Formula & Symmetry & System & Method & Result \\
\hline
BrCl$_{3}$CsNa$_{2}$Rb & #8 & - & PBEsol+D3(BJ) & calculated smallest direct gap 4.354 eV \\
MoRu$_{2}$Si$_{3}$ & #123 & - & r2SCAN & volume 12.8 Å³ per atom \\
Cl$_{3}$CsLi$_{2}$ & #71 & cell parameters taken from Li$_{2}$TlCl$_{3}$ & r²SCAN+SOC & calculated band gap 5.95 eV \\
AgOScSe & #129 & - & HSE06 & density 6.179 g/cm³; mean distance to the nearest neighbour 2.424 Å; lattice constant a 3.786 Å; lattice constant c 9.291 Å; mean distance from the Sc site to its 4 nearest neighbours 2.120 Å \\